Simulation summary

Ru2LaB2, film, in (010) orientation,, about 9 Å thick, with Nd for the outermost La
functional: PBEsol
work function: 4.1 eV

Au2Sr4N (I4/mmm), (100)-oriented surface, 7.6 Å film
functional: PBEsol
work function: 2.6 eV

Al5P3As2 (C2), (100) surface, 4.4 Å film
functional: HISS
work function: 4.9 eV

Rh5Ge2Si (Pbam), (100)-oriented surface, 5.4 Å film
functional: HSE06
work function: 4.6 eV

Zr4NbN4 (I4/m), (100) surface, 14.1 Å film
functional: HSEsol
work function: 2.5 eV

ReSrO3 (C2/m), (001)-oriented surface, 12.5 Å film
functional: PBEsol
work function: 3.5 eV

CuPdSc (Cmcm), (100)-oriented surface, 8.5 Å film
functional: PBEsol
work function: 4.2 eV

MgYRh (P-62m), (10-10) surface, 6.3 Å film
functional: r²SCAN+SOC
work function: 3.2 eV